First-principles data

formula	space group	functional	unscreened plasma energy of free electrons [eV]	least unscreened plasma energy over polarisations [eV]	lowest plasmon [eV]	interband onset [eV]	sunlight absorbed by an opaque piece [%]	daylight through a 10 nm film [%]
La6Ge2PTe3	#12	r2SCAN+rVV10	2.62	2.43	10.87	0.59	67	49